Calculated properties

compound	space group	case	theory	remark	result
hexagonal CHfSZr	P-6m2, #187	-	PBEsol	-	N(E) within ~0.4 eV of E_F 0.212 states/eV per atom
orthorhombic CoFeGeSiY	Pmn21, #31	(2,2) superlattice	r²SCAN-L	-	N(E) within ~0.4 eV of E_F 0.580 states/eV per atom
Co5Pd	P-6m2	-	mBEEF	-	N(E) within ~0.4 eV of E_F 0.782 states/eV per atom; electron spin polarization in an energy window around E_F -64.81 %; maximum spin magnetic moment on a single atom 1.874 Bohr magnetons
hexagonal BiCu4SbSn2	P-6m2, #187	(1,1) superlattice	MGGAC	-	N(E) within ~0.4 eV of E_F 0.365 states/eV per atom
BaTiS3	Pm-3m	-	SCAN	-	N(E) within ~0.4 eV of E_F 0.208 states/eV per atom
rhombohedral AgCo6IrNb2Ta2	R3m, #160	(1,1) superlattice	r²SCAN+rVV10	-	N(E) within ~0.4 eV of E_F 1.266 states/eV per atom
trigonal AuGeLa2SiZn	P3m1, #156	(2,2) superlattice	r²SCAN	-	N(E) within ~0.4 eV of E_F 0.597 states/eV per atom
CrB4	Pnnm	-	rMGGAC	-	N(E) within ~0.4 eV of E_F 0.116 states/eV per atom
tetragonal Ga2VZn	I-4m2, #119	-	MS-PBEl	-	N(E) within ~0.4 eV of E_F 0.505 states/eV per atom
trigonal CoIr4NiSi4	P-3m1, #164	(1,1) superlattice	r²SCAN	-	N(E) within ~0.4 eV of E_F 0.337 states/eV per atom
YLa3O	Pm-3m	-	TASK	-	N(E) within ~0.4 eV of E_F 0.816 states/eV per atom
trigonal OSn2Sr6	P-3m1, #164	-	r²SCAN	doubtful: the average over energy may be far from the value at the Fermi level itself, and can even change the other way	N(E) within ~0.4 eV of E_F 0.212 states/eV per atom
tetragonal BCrMo	P4/mbm, #127	(1,1) superlattice	PBEsol	-	N(E) within ~0.4 eV of E_F 0.751 states/eV per atom; polycrystalline shear modulus in the Voigt-Reuss-Hill approximation 175.1 GPa; polycrystalline Young's modulus (Hill) 441.2 GPa; ν (Hill average) 0.260; longitudinal sound speed in the polycrystalline material 8.057 km s⁻¹; S-wave velocity of the polycrystalline material 4.589 km s⁻¹
tetragonal CoLaSi3	I4mm, #107	-	r²SCAN	-	N(E) within ~0.4 eV of E_F 0.345 states/eV per atom
TiCrAu10	Pmma	2 + 2 superlattice	BLYP	-	N(E) within ~0.4 eV of E_F 0.602 states/eV per atom; electron spin polarization in an energy window around E_F 16.63 %; maximum spin magnetic moment on a single atom 3.942 Bohr magnetons
MoWBC2	Imm2	3 + 3 superlattice	r²SCAN	-	N(E) within ~0.4 eV of E_F 0.427 states/eV per atom